At the r2SCAN+D3(BJ) level, ordered Ba0.5Ca0.5Mg2As2 (Cmme) (remark: doubtful) shows a m_h* (harmonic average over directions) of 0.431 m₀. According to r2SCAN, CrO12W3 (Cm) (at 15 GPa) has a theoretical band gap of 1.34 eV.